With HSE06 on r2SCAN+rVV10 geometries, we obtain for layered hexagonal (held flat) GaN with Mg on 8.33% of the cation sites and Hf on 8.33% of the cation sites (clamped to the wurtzite phase's (0001) plane at -2% biaxial strain, one quasi-random Ga40Mg4Hf4N48 cell) (remark: not checked against measurements) a valence band maximum relative to that of the wurtzite film, aligned at the anions of 0.20 eV and a ΔEc (conduction-band edge minus that of the wurtzite film, anion-referenced) of 0.03 eV.